{"formula": "InPd5Sb", "sg": "P4/mmm", "case": "Co_Pd (12-fold site), 1 of 20 replaced", "xc": "DFT (r2SCAN)", "N(E) within ~0.4 eV of E_F [states/eV per atom]": 0.254, "spin polarization near E_F [%]": -3.76, "M_tot per cell [μ_B]": 1.728, "maximum atom-resolved spin moment [μ_B]": 1.981}
{"formula": "IrRh5Al6", "sg": "C2/m", "case": "Ge substituting for Al (next to 2 Ir and 6 Rh), 1 in 18", "xc": "DFT (PBEsol)", "N(E) within ~0.4 eV of E_F [states/eV per atom]": 0.392}
{"formula": "BaCoGa6", "sg": "P4/mmm", "case": "Ru substituting for Co, 1 in 4", "xc": "r2SCAN+rVV10", "N(E) within ~0.4 eV of E_F [states/eV per atom]": 0.471}
{"formula": "L21 GaCo2Fe", "xc": "OFR2", "N(E) within ~0.4 eV of E_F [states/eV per atom]": 0.367, "spin polarization near E_F [%]": 22.61, "maximum atom-resolved spin moment [μ_B]": 2.778}
{"formula": "Ir3RuO8", "sg": "Immm", "case": "neutral O_i, 24 atoms per supercell", "xc": "DFT (r2SCAN)", "N(E) within ~0.4 eV of E_F [states/eV per atom]": 0.473}
{"formula": "Zn2NiSc3", "sg": "C2/m", "case": "Fe_Ni, 1 of 4 replaced", "xc": "DFT (PBEsol)", "N(E) within ~0.4 eV of E_F [states/eV per atom]": 0.731}
{"formula": "Ta2S3", "sg": "P6322", "case": "Nb substituting for Ta (site 1 of 3), 1 in 24", "xc": "TM", "N(E) within ~0.4 eV of E_F [states/eV per atom]": 0.453}
{"formula": "Ge2SbTe4", "sg": "P-1", "case": "Cl_Te (5-fold site), 1 of 20 replaced", "xc": "DFT (PBEsol)", "N(E) within ~0.4 eV of E_F [states/eV per atom]": 0.342}
{"formula": "Sn3GaMg4Ba2", "sg": "C222", "xc": "GAM", "N(E) within ~0.4 eV of E_F [states/eV per atom]": 0.385}
{"formula": "Ir4ZrMg3", "sg": "P4/mmm", "case": "neutral Zr_Mg (site 1 of 3), 32 atoms per supercell", "xc": "r2SCAN+SOC", "N(E) within ~0.4 eV of E_F [states/eV per atom]": 0.332}
{"formula": "Zr4FeCo", "sg": "I422", "case": "Mo substituting for Zr, 1 in 16", "xc": "SOGGA", "N(E) within ~0.4 eV of E_F [states/eV per atom]": 1.132}
{"formula": "AlCuMg14", "sg": "P-6m2", "case": "neutral Al_Mg (next to 12 Mg), 48 atoms per supercell", "xc": "MS0", "N(E) within ~0.4 eV of E_F [states/eV per atom]": 0.323}
{"formula": "L12 Pt3Ti", "case": "Zr_Pt, 1 of 24 replaced", "xc": "GAM", "remark": "doubtful", "N(E) within ~0.4 eV of E_F [states/eV per atom]": 0.694}
{"formula": "Pd9ZrCa2", "sg": "P4/mmm", "case": "neutral V_Pd (site 2 of 4), 24 atoms per supercell", "xc": "HSE12s", "N(E) within ~0.4 eV of E_F [states/eV per atom]": 0.258}
{"formula": "Ga4PtIr3Sr2", "sg": "P-4m2", "case": "Li_Ga (site 1 of 3), 1 of 16 replaced", "xc": "DFT (r2SCAN)", "N(E) within ~0.4 eV of E_F [states/eV per atom]": 0.341}
{"formula": "beta-nickel monoaluminide", "case": "Zn_Al, 12.5% Zn doping", "xc": "DFT (r2SCAN)", "N(E) within ~0.4 eV of E_F [states/eV per atom]": 0.465}